Calculated properties

crystal; space group; system; method; result
Cd₄TiCaSb₄; P2/m, No. 10; +2.4% uniaxial strain along [010]; PET-OMat-S (machine-learned potential); "strain-induced change in total energy 1.152 meV/atom; uniaxial stress (tension positive) 0.491 GPa"
In₂Zr₃Sr₃N₂; P4̄m2, No. 115; -2.4% biaxial strain in the (001) plane; PET-OMat-S (machine-learned potential); "strain-induced change in total energy 11.57 meV/atom; avg. in-plane stress (+ = tension) -3.432 GPa"
MnZnSb2O7; C2; +0.8% uniaxial strain along [010]; SevenNet-0 (machine-learned potential); "strain-induced change in total energy 0.102 meV/atom; uniaxial stress (tension positive) 0.280 GPa"
FeNi; R3̄m, No. 166; -0.8% biaxial strain in the (0001) plane; EAM (force field); "strain-induced change in total energy 1.704 meV/atom; avg. in-plane stress (+ = tension) -3.279 GPa"
B2 AgLi; -; +2% uniaxial strain along [110]; PET-OMat-S (machine-learned potential); "strain-induced change in total energy 0.484 meV/atom; uniaxial stress (tension positive) 0.546 GPa"
HfPtS4; P2/m; -0.75% biaxial strain in the (100) plane; PBE+D3(BJ); "strain-induced change in total energy 1.143 meV/atom; avg. in-plane stress (+ = tension) -1.125 GPa"
24R-SiC; -; +3% biaxial strain in the (0001) plane, other dimensions held; MACE-MPA-0 (machine-learned potential); "strain-induced change in total energy 33.16 meV/atom; avg. in-plane stress (+ = tension) 15.72 GPa"
NiPtCoFe; Pmmm, No. 47; -1.6% biaxial strain in the (001) plane; EAM (force field); "strain-induced change in total energy 2.639 meV/atom; avg. in-plane stress (+ = tension) -2.388 GPa"